Calculated properties

Sr₃Nb₂O₇ (I4/mmm), neutral missing O atom (VO) (site 1 of 3), 24-atom cell
functional: PBEsol+DMFT
maximum PM-phase persistent d-shell moment: 0.683 μ_B
instantaneous d-shell moment (maximum over sites): 1.649 μ_B

Ca2MnO4 (Cmce)
functional: PBEsol+DMFT
remark: not the ground state
maximum PM-phase persistent d-shell moment: 2.906 μ_B
instantaneous d-shell moment (maximum over sites): 3.116 μ_B

TaCo₆Al₅ (Cmmm), neutral missing Al atom (VAl) (site 3 of 3), 36-atom cell
functional: PBEsol+DMFT
maximum PM-phase persistent d-shell moment: 0.246 μ_B
instantaneous d-shell moment (maximum over sites): 1.387 μ_B

wolframite-type indium vanadate (P2/c), Ge on the In site (Ge(In)), 1 in 4
functional: PBEsol+DMFT
maximum PM-phase persistent d-shell moment: 1.021 μ_B
instantaneous d-shell moment (maximum over sites): 1.595 μ_B

4Hb-tantalum disulfide, Ni on the Ta site (NiTa) (site 1 of 2), 8.33% Ni
functional: PBEsol+DMFT
maximum PM-phase persistent d-shell moment: 0.980 μ_B
instantaneous d-shell moment (maximum over sites): 1.289 μ_B

perovskite RbMnF3 (Pm-3m)
functional: PBEsol+DMFT
remark: not the ground state
maximum PM-phase persistent d-shell moment: 4.911 μ_B
instantaneous d-shell moment (maximum over sites): 4.919 μ_B

CrPd₅P (P4/mmm), neutral missing P atom (VP), 28-atom cell
functional: PBEsol+DMFT
maximum PM-phase persistent d-shell moment: 4.267 μ_B
instantaneous d-shell moment (maximum over sites): 4.368 μ_B

Ta3NbIr8 (P1)
functional: PBEsol+DMFT
maximum PM-phase persistent d-shell moment: 0.049 μ_B
instantaneous d-shell moment (maximum over sites): 1.689 μ_B
m*/m_band: 1.007

LaNiO3 (R-3c)
functional: PBEsol+DMFT
maximum PM-phase persistent d-shell moment: 0.574 μ_B
instantaneous d-shell moment (maximum over sites): 1.355 μ_B

TiIrCo₄ (F4̄3m)
functional: PBEsol+DMFT
maximum PM-phase persistent d-shell moment: 0.654 μ_B
instantaneous d-shell moment (maximum over sites): 1.604 μ_B

TaTiMn4Al2 (P4/mmm)
functional: PBEsol+DMFT
maximum PM-phase persistent d-shell moment: 1.114 μ_B
instantaneous d-shell moment (maximum over sites): 2.189 μ_B
m*/m_band: 2.313

CoRuP₂ (P2₁/m)
functional: PBEsol+DMFT
maximum PM-phase persistent d-shell moment: 0.086 μ_B
instantaneous d-shell moment (maximum over sites): 1.426 μ_B
m*/m_band: 1.179

clinopyroxene cobalt metagermanate
functional: PBEsol+DMFT
maximum PM-phase persistent d-shell moment: 2.882 μ_B
instantaneous d-shell moment (maximum over sites): 2.904 μ_B

gamma2-Mn5Al8 (R3m)
functional: PBEsol+DMFT
maximum PM-phase persistent d-shell moment: 2.330 μ_B
instantaneous d-shell moment (maximum over sites): 2.860 μ_B

pentaniobium trisilicide (P6₃/mcm), As on the Nb site (AsNb) (8-fold site), 1 in 20
functional: PBEsol+DMFT
maximum PM-phase persistent d-shell moment: 0.170 μ_B
instantaneous d-shell moment (maximum over sites): 1.751 μ_B

CoPt₃Ni₃ (Imm2)
functional: PBEsol+DMFT
maximum PM-phase persistent d-shell moment: 1.389 μ_B
instantaneous d-shell moment (maximum over sites): 1.829 μ_B
m*/m_band: 2.352